DFT results

Crystal & Symmetry & System & Functional & Result \\
\hline
Zr$_{2}$Se & Pnma & - & r2SCAN meta-GGA & shear modulus G 60 GPa; E 155 GPa \\
titanium pyroarsenate & C2/c & - & HSE06 hybrid DFT & theoretical bandgap energy 4.61 eV \\
In2GeS & I-42d & (110) surface & r2SCAN meta-GGA & ionization potential (IP) 5.00 eV \\
potassium trivanadate & P2$_{1}$/m & - & r2SCAN meta-GGA & D$_{calc}$ 3.32 g/cm3; signed distance to the hull of all other phases (positive above) -7 meV/atom; E$_{coh}$ per atom 5.66 eV atom⁻¹ \\